Simulation summary

compound; symmetry; system; theory; result
wurtzite beryllium oxide; P63mc; -; PBE+D3; lowest optical phonon frequency at Γ (imaginary shown as negative) 327.8 cm-1
rutile-type iridium oxide; -; -1% uniaxial strain along [001]; PBEsol; lowest optical phonon frequency at Γ (imaginary shown as negative) 173.1 cm-1
InGa2Al3As6; P31m; -; PBE; lowest optical phonon frequency at Γ (imaginary shown as negative) 59.03 cm-1
half-Heusler titanium cobalt antimonide; F-43m; -; r2SCAN; "lowest optical phonon frequency at Γ (imaginary shown as negative) 237.0 cm-1; relative permittivity εr (electronic contribution, averaged over directions) 18.44; polarization-averaged long-wavelength refractive index 4.294; birefringence Δn (ne − no) 0.000"
carbon (C); -; isolated sheet, +0.8% biaxial strain in its plane; PBE; lowest optical phonon frequency at Γ (imaginary shown as negative) 870.6 cm-1
HfWSiPd; Pmmm; on the lattice of HfWSiGe; PBE; lowest optical phonon frequency at Γ (imaginary shown as negative) 62.11 cm-1
CoSc2SnO6; P-6m2; -; MACE-MPA-0 (machine-learned potential); lowest optical phonon frequency at Γ (imaginary shown as negative) 75.16 cm-1
InAlO3; R3m; -; PBE; lowest optical phonon frequency at Γ (imaginary shown as negative) 178.0 cm-1
rutile magnesium fluoride; -; -2.4% biaxial strain in the (001) plane; PBE+D3; lowest optical phonon frequency at Γ (imaginary shown as negative) 66.31 cm-1
silver antimony sulfide (AgSbS2); R3m; -; PET-OMat-S (machine-learned potential); lowest optical phonon frequency at Γ (imaginary shown as negative) 14.52 cm-1
strontium zirconate (SrZrO3); P4mm; -; CHGNet 0.3.0 (machine-learned potential); lowest optical phonon frequency at Γ (imaginary shown as negative) 61.70 cm-1
PtNiAgCu5; Pmm2; -; SevenNet-0 (machine-learned potential); lowest optical phonon frequency at Γ (imaginary shown as negative) 81.38 cm-1